compound	space group	system	theory	superconducting critical temperature Tc with 0.05 extra electrons per atom [K]	anisotropic Tc at a doping of 0.05 electrons per atom [K]	electron-phonon coupling constant λ at a doping of 0.05 electrons per atom	logarithmic average phonon frequency ω_log at a doping of 0.05 electrons per atom [meV]
hexagonal MoWSe2S2	P-6m2, no. 187	carriers: electrons, per-atom: 0.05	DFT-PBEsol	11.4	11.4	1.00	13.8